DFT results

Within r2SCAN meta-GGA, a Ge dangling bond (backed by two Ge and one Si) with added Cl near the interface of SiO2 on relaxed Si0.25Ge0.75(001) (in the Si0.25Ge0.75, 0.5 Å away from interface 2) (remark: one site in one model; the site was built around H, so may be tight; a lower structure may be missing; not checked against measurements) is found to have a binding energy of Cl relative to a free Cl atom (positive if bound), charge state 0 before and after binding of 3.48 eV, a binding energy (BE) relative to gas-phase atomic Cl (EF − E_VBM = 0 in Si0.25Ge0.75, positive means bound) of 3.48 eV, a Cl binding energy relative to the gas-phase atom (positive when bound, EF midway between the VBM and CBM of Si0.25Ge0.75) of 3.38 eV and a Cl binding energy Eb (free-atom reference, positive if bound, EF at the Si0.25Ge0.75 CBM) of 3.14 eV. a Si dangling bond (backed by three Si) with added Cl near the interface of SiO2 on Si0.75Ge0.25(001) strained to Si (in the Si0.75Ge0.25, 0.8 Å away from interface 2) was studied in HISS (remark: one site in one model; the site was built around H, so may be tight; a lower structure may be missing; not checked against measurements), where its binding energy of Cl relative to a free Cl atom (positive if bound), charge state 0 before and after binding equals 3.35 eV, its binding energy (BE) relative to gas-phase atomic Cl (EF − E_VBM = 0 in Si0.75Ge0.25, positive means bound) equals 3.35 eV, its Cl binding energy relative to the gas-phase atom (positive when bound, EF midway between the VBM and CBM of Si0.75Ge0.25) equals 3.35 eV and its Cl binding energy Eb (free-atom reference, positive if bound, EF at the Si0.75Ge0.25 CBM) equals 3.17 eV. the Cl-decorated V_S near the interface between amorphous HfO2 and monolayer WS2 (1L-WS2 side of interface 1, defect-interface separation 1.5 Å) was studied in r2SCAN+rVV10 (remark: one site in one model; includes a wider rearrangement of the stack; not checked against measurements), where its binding energy of Cl relative to a free Cl atom (positive if bound), charge state 0 before and after binding equals 3.10 eV. defect complex of an oxygen vacancy and an added chlorine atom near the a-HfO2/a-SiO2 heterointerface (a-HfO2 side of interface 1, d = 0.3 Å) was studied in r2SCAN meta-GGA (remark: one site in one model; a lower structure may be missing; not checked against measurements), where its energy released on binding a free Cl atom, with the Fermi level at the valence-band maximum of amorphous HfO2 equals 1.34 eV and its Eb(Cl) at EF = midgap of a-HfO2 (vs. free Cl atom, Eb > 0 means bound) equals 3.56 eV. Within r2SCAN meta-GGA, a Si dangling bond (backed by two O and one Si) with added Cl near the interface of SiO2 on Si(111) (a-SiO2 side of interface 1, d = 1.4 Å) (remark: one site in one model; the site was built around H, so may be tight; a lower structure may be missing; not checked against measurements) is found to have a binding energy of Cl relative to a free Cl atom (positive if bound), charge state 0 before and after binding of 4.72 eV, a binding energy Eb with respect to a free Cl atom (EF at the Si VBM, Eb > 0 if bound) of 4.39 eV, an energy gained on binding a free chlorine atom when the Fermi level lies at silicon mid-gap of 4.72 eV and an energy gained on binding a free chlorine atom when the Fermi level lies at the conduction band minimum of silicon of 4.72 eV. an O vacancy with added Cl near the interface of amorphous SiO2 on β-Ga2O3(-201) (1.0 Å into the β-Ga2O3 from interface 1) was studied in r2SCAN meta-GGA (remark: one site in one model; not checked against measurements), where its binding energy of Cl relative to a free Cl atom (positive if bound), charge state +1 before and after binding equals 4.30 eV, its binding energy of Cl relative to a free Cl atom (positive if bound), charge state 0 before and after binding equals 2.50 eV, its binding energy (positive if bound) relative to a free Cl atom (Fermi level at the VBM of β-Ga2O3) equals 2.63 eV, its binding energy (positive if bound) relative to a free Cl atom (Fermi level at mid-gap of β-Ga2O3) equals 4.14 eV and its binding energy (positive if bound) relative to a free Cl atom (Fermi level at the CBM of β-Ga2O3) equals 2.69 eV. Within r2SCAN meta-GGA, the Si dangling bond backed by N_2O, with added Cl, in the interface region of Si2N2O on a Si(001) substrate (a-Si2N2O side of interface 1, d = 3.5 Å) (remark: one site in one model; the site was built around H, so may be tight; a lower structure may be missing; not checked against measurements) is found to have a binding energy of Cl relative to a free Cl atom (positive if bound), charge state 0 before and after binding of 3.67 eV, a binding energy Eb with respect to a free Cl atom (EF at the Si VBM, Eb > 0 if bound) of 3.67 eV, an energy gained on binding a free chlorine atom when the Fermi level lies at silicon mid-gap of 3.67 eV and an energy gained on binding a free chlorine atom when the Fermi level lies at the conduction band minimum of silicon of 3.67 eV.